Simulation summary

crystal & space group & system & functional & remark & result \\
\hline
Y$_{2}$Ga$_{3}$N$_{5}$ & Immm, No. 71 & - & PET-MAD-S 1.6 (machine-learned potential) & - & V/N 11.7 Å^3/atom \\
Mg$_{2}$TiGeSe$_{6}$ & R3, No. 146 & - & TPSS & doubtful & electronic DOS in a window of about ±0.2 eV centered on the Fermi energy 0.072 states/eV per atom \\
SnZn4O5 & R3m & - & MACE-MPA-0 (machine-learned potential) & - & minimum optical phonon frequency ω$_{min}$ at the Γ point (imaginary modes negative) 25.09 cm-1 \\
Ag$_{2}$MgHgAs$_{2}$S$_{6}$ & P1, No. 1 & - & DFT (r2SCAN) & - & V/N 22.2 Å^3/atom \\
Na2SnMoO6 & R-3 & - & DFT-PBE & - & electron effective mass m* 0.86 m0 \\
Hg2Zn2SeTe3 & R3m & - & Stillinger-Weber (force field) & - & minimum optical phonon frequency ω$_{min}$ at the Γ point (imaginary modes negative) 31.49 cm-1 \\
Ag2Al2SeS3 & C2 & +3% biaxial strain in the (001) plane & DFT-PBEsol & - & lattice constant a 12.33 Å; length of lattice vector b 5.827 Å; unit-cell parameter c 5.551 Å; density 4.210 g/cm3; mean nearest-neighbour (NN) spacing 2.355 Å; shortest Ag–neighbor distance in the first coordination shell 2.508 Å \\
MnSe & Cmc2$_{1}$, No. 36 & - & optB88-vdW+U & - & direction-averaged hole mass m$_{h}$ (harmonic mean) 1.096 m0; maximum spin magnetic moment on a single atom 4.483 Bohr magnetons \\